We ran DFT (PBEsol) on Ni4B3 (space group C2/c) and found that its DOS within ~0.4 eV of EF is 0.426 states/eV per atom. We ran DFT (LDA) on Co3Fe (space group P-6m2) and found that its DOS within ~0.4 eV of EF is 1.097 states/eV per atom, its spin polarisation of the electronic states near the Fermi level is -61.20 % and its max. atomic spin moment ms is 2.525 Bohr magnetons. We ran DFT (PBEsol) on Ni7Co2Fe3 (space group P-4m2) ((001) plane strained biaxially by +2.4%, remaining dimensions unchanged) and found that its DOS within ~0.4 eV of EF is 0.831 states/eV per atom, its spin polarisation of the electronic states near the Fermi level is -54.77 %, its max. atomic spin moment ms is 2.818 Bohr magnetons, its strain energy is 16.72 meV atom⁻¹ and its average in-plane stress (tensile positive) is 10.29 GPa. We ran DFT (LDA) on WGe2SiO8 (space group Immm) ((001) plane strained biaxially by +2.4%, remaining dimensions unchanged) and found that its DOS within ~0.4 eV of EF is 0.217 states/eV per atom, its strain energy is 19.51 meV atom⁻¹ and its average in-plane stress (tensile positive) is 12.74 GPa. When Co2CrFe3O8 (space group R-3m) (-0.75% biaxial strain in the (0001) plane) is calculated with DFT (PBE), the DOS within ~0.4 eV of EF is 0.720 states/eV per atom, the spin polarisation of the electronic states near the Fermi level is -5.70 %, the max. atomic spin moment ms is 3.455 Bohr magnetons, the strain energy is 1.001 meV atom⁻¹ and the average in-plane stress (tensile positive) is -1.938 GPa. We ran DFT (PBE) on Ni4Pt3 (space group C2/m) (ferromagnetic order) and found that its DOS within ~0.4 eV of EF is 1.470 states/eV per atom, its spin polarisation of the electronic states near the Fermi level is -53.01 % and its max. atomic spin moment ms is 0.761 Bohr magnetons. When Zr2CO (space group Imma) is calculated with DFT (PBEsol), the DOS within ~0.4 eV of EF is 0.316 states/eV per atom. We ran DFT (PBEsol) on Ti3CN2 (space group P21/m) and found that its DOS within ~0.4 eV of EF is 0.362 states/eV per atom. We ran DFT (PBE) on Ca3NbO4 (space group Pm-3m) (remark: doubtful) and found that its DOS within ~0.4 eV of EF is 0.384 states/eV per atom. When Pb6C5Ge (space group P31m) is calculated with DFT (LDA), the DOS within ~0.4 eV of EF is 0.065 states/eV per atom. When InBN2 (space group R3) is calculated with vdW-DF-cx (remark: doubtful), the DOS within ~0.4 eV of EF is 0.064 states/eV per atom. When Zr2Nb4C3N3 (space group P3m1) (on the lattice of Ta2Nb4C3N3) is calculated with vdW-DF, the DOS within ~0.4 eV of EF is 0.317 states/eV per atom. We ran DFT (PBEsol) on HfWCr2N4 (space group P3m1) (remark: doubtful) and found that its DOS within ~0.4 eV of EF is 0.524 states/eV per atom. When Ti2NbHfO8 (space group P-4m2) is calculated with LAK (remark: doubtful), the DOS within ~0.4 eV of EF is 0.289 states/eV per atom and the spin polarisation of the electronic states near the Fermi level is 93.34 %. When MoRe3Te8 (space group P-6m2) is calculated with rev-vdW-DF2, the DOS within ~0.4 eV of EF is 0.689 states/eV per atom. We ran PBE+D3(BJ) on MoW2TaS8 (space group P-6m2) (remark: doubtful) and found that its DOS within ~0.4 eV of EF is 0.173 states/eV per atom. We ran DFT (PBE) on TaNb2VO8 (space group Cmmm) and found that its DOS within ~0.4 eV of EF is 0.394 states/eV per atom, its spin polarisation of the electronic states near the Fermi level is 32.76 % and its max. atomic spin moment ms is 2.014 Bohr magnetons. When ordered Hf0.5Zr1.5Cu (space group P2/m) (+3% shear, axes [001] and [010]) is calculated with DFT (r2SCAN), the DOS within ~0.4 eV of EF is 0.615 states/eV per atom. When Sn5Si9 (space group R3m) (-2.4% uniaxial strain along [11-20]) is calculated with DFT (PBE), the DOS within ~0.4 eV of EF is 0.075 states/eV per atom, the strain energy is 4.787 meV atom⁻¹ and the stress along the uniaxial loading direction (positive for tension) is -2.438 GPa. We ran DFT (PBE) on Al8Cu3Ir (space group C222) and found that its DOS within ~0.4 eV of EF is 0.379 states/eV per atom. We ran WC on MoTaHfC3 (space group P-3m1) and found that its DOS within ~0.4 eV of EF is 0.356 states/eV per atom. When ordered Hf0.5Zr0.5N (space group P-6m2) is calculated with WC, the DOS within ~0.4 eV of EF is 0.266 states/eV per atom. We ran GFN1-xTB (tight binding) on Ge7C (space group P3m1) (+1.5% shear strain between [0001] and [1-100]) and found that its DOS within ~0.4 eV of EF is 0.156 states/eV per atom, its strain energy is 0.424 meV atom⁻¹ and its σ_shear is 0.441 GPa. When NiCo5Ge3Si3 (space group Imm2) is calculated with DFT (LDA), the DOS within ~0.4 eV of EF is 0.781 states/eV per atom, the spin polarisation of the electronic states near the Fermi level is -12.23 % and the max. atomic spin moment ms is 0.342 Bohr magnetons.